DFT results

According to rev-vdW-DF2//r2SCAN+rVV10, the removal of one surface atom as GeH4(g) on Ge(111) terminated with 1 ML H (one per top Ge atom) and carrying an extra 9.6 H/nm² (periodic surface cell, 1.25 nm² in area) (remark: not checked against measurements; a rebuilt layer, which a real surface needn't reach; an upper bound) has a removal energy (at the easiest site found, with any ligands taken from the surface) of 1.02 eV.